Crystal	Symmetry	System	measured	Method	Remark	Result
Ge3Si2C	Imm2	Bi substituting for Ge (next to 2 C), 6.67% Bi	-	PBE+D3(BJ)	-	density of states within about 0.4 eV of the Fermi level 0.114 states/eV per atom
NbMoS4	Pmma	substitutional Ta on the Nb site, 1 out of 4	-	DFT-LDA	doubtful	density of states within about 0.4 eV of the Fermi level 0.449 states/eV per atom
zirconium carbosulfide MAX phase	-	neutral H interstitial defect, supercell size: 32 atoms	-	AM05	-	density of states within about 0.4 eV of the Fermi level 0.248 states/eV per atom
A15 Mo3Si	Pm-3n	neutral Si vacancy, 32-atom cell	-	DFT-LDA	-	density of states within about 0.4 eV of the Fermi level 0.471 states/eV per atom
ZrTiN2	R-3m	substitutional Hf on the Ti site, 25% Hf substitution	-	RPBE	-	density of states within about 0.4 eV of the Fermi level 0.371 states/eV per atom
NbWS4	R3m	substitutional Ta on the Nb site, 1 out of 4	-	GFN1-xTB (tight binding)	-	density of states within about 0.4 eV of the Fermi level 0.464 states/eV per atom
Pt4Al3Ge	R3	-	-	PW91	-	density of states within about 0.4 eV of the Fermi level 0.234 states/eV per atom
NiMoP2	P63/mmc	neutral P on the Mo site, supercell size: 32 atoms	-	DFT-LDA	-	density of states within about 0.4 eV of the Fermi level 0.385 states/eV per atom
NbWS2Se2	P-6m2	-	-	rev-vdW-DF2	doubtful	density of states within about 0.4 eV of the Fermi level 0.394 states/eV per atom
hexagonal FeTe	P63/mmc	(11-20) surface, 8.0 Å film	-	DFT (PBEsol)	-	density of states within about 0.4 eV of the Fermi level 1.214 states/eV per atom; spin polarisation near the Fermi level -45.05 %; largest spin moment on one atom 2.089 μB
Pd2PtAu2Ag	Amm2	-	-	WC	-	density of states within about 0.4 eV of the Fermi level 0.597 states/eV per atom
NiAs-type platinum monobismuthide	P63/mmc	-	-	r2SCAN meta-GGA	doubtful	density of states within about 0.4 eV of the Fermi level 0.544 states/eV per atom
Bi8TeSe3	P3m1	-	-	DFT-LDA	-	density of states within about 0.4 eV of the Fermi level 0.445 states/eV per atom
WReO6	P4/mmm	substitutional vanadium on the W site, 1 out of 4	-	DFT (PBEsol)	-	density of states within about 0.4 eV of the Fermi level 0.147 states/eV per atom
HfZr4TiN6	Cm	substitutional Se on the N site (site 4 of 6), 16.7% Se substitution	-	r2SCAN meta-GGA	-	density of states within about 0.4 eV of the Fermi level 0.372 states/eV per atom
CoNi3Si8	Pmmm	neutral Ni monovacancy (site 2 of 2), supercell size: 24 atoms	-	DFT (PBE)	-	density of states within about 0.4 eV of the Fermi level 0.259 states/eV per atom
HfTaSe4	-	substitutional Cl on the Se site (next to 1 Hf and 2 Ta) in a sheet, in-plane strain εxx = εyy = -3%, 12.5% Cl	-	DFT (PBE)	-	density of states within about 0.4 eV of the Fermi level 0.390 states/eV per atom
TaW3S6Te2	P3m1	-	-	r2SCAN meta-GGA	doubtful	density of states within about 0.4 eV of the Fermi level 0.246 states/eV per atom
Hf2S2SeTe	Pm	-	-	PBE+D3(BJ)	-	density of states within about 0.4 eV of the Fermi level 0.331 states/eV per atom
TaSiC2	P63mc	substitutional P on the C site (next to 3 Si and 1 Ta), 1 out of 16	-	DFT (PBEsol)	-	density of states within about 0.4 eV of the Fermi level 0.338 states/eV per atom
LiTiO2	I41/amd	neutral C interstitial defect, supercell size: 32 atoms	-	RPBE	-	density of states within about 0.4 eV of the Fermi level 0.294 states/eV per atom
Si12C10SnGe	Amm2	-	-	SCAN	-	density of states within about 0.4 eV of the Fermi level 0.063 states/eV per atom
Ta2Nb2AsP3	C2	substitutional Hf on the Nb site (site 1 of 2), 25% Hf substitution	-	optB86b-vdW	doubtful	density of states within about 0.4 eV of the Fermi level 0.315 states/eV per atom
Fe5Co4Pd	P4/mmm	-	-	SCAN	-	density of states within about 0.4 eV of the Fermi level 0.568 states/eV per atom; spin polarisation near the Fermi level -53.80 %; largest spin moment on one atom 3.115 μB
Mg4GaBi	R-3m	substitutional Zn on the Mg site (10-fold site), 1 out of 16	-	DFT (PBEsol)	-	density of states within about 0.4 eV of the Fermi level 0.178 states/eV per atom
Ca2Cu6P5	Fmmm	substitutional Cd on the Ca site, 1 out of 4	-	r2SCAN meta-GGA	-	density of states within about 0.4 eV of the Fermi level 0.233 states/eV per atom
Zr3Ti2Si3	P63/mcm	-	-	DFT (PBEsol)	-	density of states within about 0.4 eV of the Fermi level 0.606 states/eV per atom
rammelsbergite (nickel diarsenide)	Pnnm	substitutional Pd on the Ni site, 1 out of 8	-	rSCAN	-	density of states within about 0.4 eV of the Fermi level 0.339 states/eV per atom
RuIr2NiAl4	R-3m	substitutional Fe on the Al site (next to 4 Ir, 1 Ni and 3 Ru), 25% Fe substitution	-	DFT-LDA	-	density of states within about 0.4 eV of the Fermi level 0.592 states/eV per atom; spin polarisation near the Fermi level -26.56 %; net spin moment of the cell 3.769 μB; largest spin moment on one atom 2.775 μB
Co2SiO4	I41/amd	-	Co2SiO4 (olivine, Pnma): ordered moment = 3.3 μB (for Co, neutron diffraction)	AM05	-	density of states within about 0.4 eV of the Fermi level 0.584 states/eV per atom; spin polarisation near the Fermi level -98.83 %; largest spin moment on one atom 2.576 μB
Fe3NiAu4	P2/m	-	-	LDA (VWN)	-	density of states within about 0.4 eV of the Fermi level 0.918 states/eV per atom; spin polarisation near the Fermi level -58.51 %; largest spin moment on one atom 2.728 μB
Hf3ZrN4	Pm-3m	-	-	DFT (PBEsol)	-	density of states within about 0.4 eV of the Fermi level 0.290 states/eV per atom